First-principles data

pre-reaction complex of the gas-phase ligand exchange Ti(CH₃)Cl₃ + BH₃ → TiH(CH₃)Cl₂ + BH₂Cl, in the singlet electronic state by ωB97M-V//ωB97X-D3(BJ) (remark: not checked against measurements) → H − H(separated reactants) at 298 K -126.2 kJ mol⁻¹
diamond cubic silicon (Fd3̄m), Au substitutional, net magnetization 2 μB (q = +1), 1 μB (q = 0) by r²SCAN + one-dimensional multiphonon theory with HSE06 coupling (remark: the spin is unsure; a lower electronic state was found; from an extrapolated curve; such values missed their lab check badly, and real capture can be far faster) → direct multiphonon hole capture cross-section at room temperature, charge state 0 8e-15 cm²